DFT results

## GeO2 on Ge(111), at interface 1
r2SCAN results
remark: one small model of the interface; the same calculation in HSE06 missed its lab check
valence band offset, E_VBM(Ge) − E_VBM(a-GeO2): 2.64 eV
conduction band edge offset between Ge and amorphous GeO2 (positive when the Ge edge is lower): 1.04 eV